First-principles data

ZB indium monophosphide, P-on-In antisite defect, charge state 0 | r2SCAN | Bader effective charge of an individual P atom at a distance of 0.7 Å from the defect center 0.00 e | q_Bader(P) averaged over 3 atoms 2.2 Å from the defect center -0.57 e | Bader effective charge of an individual P atom at a distance of 2.9 Å from the defect center -0.74 e | q_Bader(In) averaged over 3 atoms 3.7 Å from the defect center 0.83 e | q_Bader(In) averaged over 2 atoms 4.2 Å from the defect center 0.82 e | q_Bader(P) averaged over 3 atoms 4.4 Å from the defect center -0.82 e